First-principles data

* Al5BN4P2 (P3m1), neutral B_i, 36-atom simulation cell, with respect to the elemental phases: DFT (PBE) (remark: doubtful: it includes the strain energy of another functional's geometry) defect formation energy 0.88 eV
* Cd3SeTe2 (P3m1), neutral V_Te (site 2 of 4), 36-atom simulation cell, with respect to the elemental phases: r2SCAN meta-GGA (remark: doubtful: it includes the strain energy of another functional's geometry) defect formation energy 2.45 eV
* Cs2NiF6 (Fm-3m), (110) surface, 6.2 Å film: DFT (PBE) ionization energy 7.11 eV
* PbSn intermetallic (R-3m), (11-20) face, t_film = 5.1 Å: DFT (PBEsol) density of states N(E) averaged over approximately E_F ± 0.2 eV 0.786 states/eV per atom
* Ti, (0001) thin film, ≈12 Å thick, Ti → Cu substitution at the outermost Ti sites: r2SCAN meta-GGA (remark: doubtful) density of states N(E) averaged over approximately E_F ± 0.2 eV 0.540 states/eV per atom
* In3As2Sb (I-4m2), Sn substituting for Sb, 1 in 5: SevenNet-0+D3(BJ) (machine-learned potential) substitution energy 0.31 eV
* SnGeSe2 (Pmc21): DFT-LDA arithmetic mean of the Voigt and Reuss shear moduli 23.72 GPa, polycrystalline Young's modulus (Hill) 59.34 GPa, ν_H 0.251
* SnGeO4(100) surface (Pmn2_1), t_film = 4.6 Å: DFT (PBE) ionization energy 6.81 eV
* niobium oxide (NbO2) (Fddd): revPBE density of states N(E) averaged over approximately E_F ± 0.4 eV 0.280 states/eV per atom
* strontium lead titanium oxide (SrPbTi2O6) (Fm-3m): HSE06 hybrid DFT computed electronic band gap 3.21 eV [observed: Pb0.5Sr0.5TiO3 (alloy): optical gap = 3.55 eV (film)]
* yttrium scandium indium nitride (YSc3InN5) (Imm2), (010) face, t_film = 4.6 Å: DFT (PBEsol) mean nearest-neighbor separation 2.176 Å, film thickness (nucleus to nucleus) 2.726 Å, minimum nearest-neighbour distance 2.084 Å
* tantalum niobium nitride (TaNb2N3) (P-62m), (10-10) face, t_film = 13.4 Å: r2SCAN+rVV10 density of states N(E) averaged over approximately E_F ± 0.2 eV 0.293 states/eV per atom
* GeSb2Te4 (R3m): HSE06 hybrid DFT computed E_g (direct) 0.438 eV
* NaPF6(001) surface (Fm-3m), t_film = 11.7 Å: PET-MAD-S 1.6 (machine-learned potential) surface energy 0.16 J m-2
* iron telluride (FeTe) (Cmme), (001) biaxial strain, ε_∥ = -2.4%: DFT-LDA density of states N(E) averaged over approximately E_F ± 0.4 eV 0.878 states/eV per atom, largest atomic spin magnetic moment 1.617 μ_B [observed: unstrained FeTe (P4/nmm): ordered moment = 2 μB (for Fe)]
* magnesium cadmium sulfide (Mg3CdS4) (Pm-3m): DFT (PBE) mass per unit volume 3.468 g/cc, mean nearest-neighbor separation 2.657 Å, a-axis lattice constant 5.315 Å, average distance from Cd to its 6 nearest neighbors 2.657 Å, average distance from Mg to its 6 nearest neighbors 2.657 Å